r²SCAN gives Er-doped polar orthorhombic ZrO$_2$ (Pca2₁) with Er on 6.25% of cation sites and charge-compensating vacancies on 1.56% of O sites (in-plane lattice fixed to the polar phase's (111) plane at -2% biaxial strain, most stable orientation of this phase, one Zr$_{30}$Er$_2$O$_{63}$ special quasirandom structure) (remark: not checked against measurements) an energy relative to the polar o-phase (Pca2_1) film of -0.7 meV per formula unit.
rev-vdW-DF2 predicts that the O adatom on the Si-terminated IrSi(011) surface (axes b < a < c, the most weakly bound atom of an adsorbed layer of 10.2 O atoms/nm² (8 per cell), with the others left on the surface, most stable site) (remark: the layer reconstructs the surface, and other reconstructions may be lower) has an O vib. freq. (fixed host, min. of 3 modes) of 261 cm⁻¹, a middle of the three vibrational frequencies of O (host atoms fixed) of 591 cm⁻¹ and an O vibrational frequency (highest of three modes, frozen lattice) of 661 cm⁻¹.
HSE06 on r2SCAN geometries gives an O atom (bonded to 3 In and 1 Ga at 1.91 to 2.23 Å) in amorphous In-Ga-O with In:Ga = 3:1 (pristine, quenched model 5) (remark: such values missed their lab check; a learned potential made the glass) a ¹⁷O quadrupolar coupling constant C_Q of -1.44 MHz.
HISS predicts that interstitial H near the amorphous Al$_2$O$_3$/β-Ga$_2$O$_3$($\bar{2}$01) interface (5.0 Å into the β-Ga2O3 from interface 2, bonded to 1 O at charge +1, bonded to 2 Ga at charge -1) (remark: one site in one model; shallow levels aren't counted) has a lowest-formation-energy charge state, E$_F$ at VBM of β-Ga$_2$O$_3$ of 1 e and a stable defect charge with Fermi energy at the conduction band bottom of β-Ga$_2$O$_3$ of -1 e.
r2SCAN+rVV10 gives the reaction Br* + H* → HBr(g) (recombinative desorption) at the two atoms of the upper terrace's last dimer (Si-Br and Ge-H) on otherwise clean silicon (001) surface with (2×1) terraces separated by rebonded SB steps (periodic surface cell, 4.73 nm²) (remark: this method missed its lab check on barriers; a structure isn't fully relaxed; no saddle was found; other bonds change too; the steps were kept buckled, though a level form with spins is lower in some methods) an activation energy of 2.46 eV and an overall reaction barrier, maximum energy rise from any state to a subsequent state, including product desorption of 2.46 eV.
HISS gives a vacancy of Hf next to interstitial H in monoclinic HfO2 in P21/c (net spin 0 μB at charge -1 and 1 μB at charge -2, in a metastable form at charge -2) (remark: a lower electronic state was found; one charge is never the lowest (negative U); one vibration describes it poorly; the host also self-traps holes; such barriers missed their lab check, and real ones can be far lower) a classical activation energy for hole capture at charge -2, from the CC diagram of 0.66 eV.
HSE06 ΔSCF gives a Ge atom (bonded to 3 Si at 2.41 to 2.44 Å; 2.0 Å from the defect's centre; 7.5 Å into the Si0.75Ge0.25 from the Si0.75Ge0.25/SiO2 interface at the channel's lower face) at a Si vacancy (charge -2; 7.3 Å into the Si0.75Ge0.25 from the Si0.75Ge0.25/SiO2 interface at the channel's upper face) in a stack of Si$_{0.75}$Ge$_{0.25}$(001) channel strained to Si with HfO$_2$/SiO$_2$ as gate dielectric (remark: atoms' shifts narrowly missed their lab check; one small model of the interface; the alloy is an ordered stand-in; an unsure alignment; not converged with the cell's size) a ΔBE(Ge 2p) vs. the interior average of defect-free Si$_{0.75}$Ge$_{0.25}$ of -1.34 eV.
harmonic transition-state theory on RPBE//rev-vdW-DF2 predicts that the elementary step SiH$_4$* → SiH$_3$* + H* on the Si termination of Mo$_3$Si(110) at 8.9 nm⁻² Cl precoverage (cell cross-section 1.35 nm^2) (remark: the layer rearranges into a higher form than its reference, and a lower one may exist) has a log10 k$_{fwd}$ (s⁻¹) at 200 °C of -11.6, a log10 k$_{fwd}$ (s⁻¹) at 300 °C of -7.9, a log10 k$_{fwd}$ (s⁻¹) at 400 °C of -5.3, a 300 °C reverse rate constant per site at unit coverages, log10(k/s⁻¹) of 7.3 and a log10 γ (reaction probability per gas-phase collision with the surface, no blocking by the layer, 300 °C) of -21.8.
r2SCAN+rVV10 predicts that free-standing BiOCl monolayer with P at the O site (remark: such values missed their lab check) has a (2+/+) defect level above the top of the valence band of 1.75 eV, a (2+/+) defect level below the bottom of the conduction band of 1.45 eV, a (+2/+1) charge transition level relative to the vacuum level of -5.96 eV, a (-/2-) defect level above the top of the valence band of 3.70 eV, a (-/2-) defect level below the bottom of the conduction band of -0.50 eV and a (-1/-2) charge transition level relative to the vacuum level of -4.01 eV.
r²SCAN gives an O atom (bonded to 3 In; 3.44 Å from the defect) at an O vacancy holding one H (charge -1; as H on metal; the missing O was bonded to 1 In and 2 Ga; nearest metals Ga at 1.5 Å, In at 1.6 Å, Ga at 2.3 Å, Ga at 3.3 Å and In at 3.4 Å) in amorphous In-Ga oxide (In:Ga = 1:2) (remark: not checked against measurements; a learned potential made the glass; metals trap two of the electrons, and in HSE06 such forms are almost never as stable as charge +1; without the cell's charged background, about 0.2 eV higher per unit of positive charge; with the core hole its sign may differ) an O 1s binding energy shift without final-state effects, relative to the O average in the defect-free film of -0.78 eV and a defect-induced initial-state shift in the O 1s binding energy of the same atom of -0.26 eV.
PBE0-D3(BJ)//ωB97X-D3(BJ) predicts that the exchange reaction TiBr$_4$(g) + In(CH$_3$)$_3$(g) → Ti(CH$_3$)Br$_3$(g) + In(CH$_3$)$_2$Br(g) (remark: not checked against measurements; part of the path wasn't followed, so the barrier may be higher) has a 298 K enthalpy of the transition structure on the singlet PES relative to infinitely separated reactants of 2.0 kJ mol⁻¹.
HSE gives a complex of substitutional Se and substitutional Al (SeSi–AlSi) in Si (charge 0, spin 1/2, about C3v symmetry, nucleus: Si with 4 Si at 2.35 to 2.36 Å, 5.81 Å from the atom with the most spin, mean of 6 alike) (remark: probably depends on the cell's size; the isotropic part lacks core polarization) an isotropic ²⁹Si hyperfine parameter A$_{iso}$ of -18.8 MHz and an anisotropic HF interaction constant b for ²⁹Si (defined by A∥ = a + 2b) of -0.55 MHz.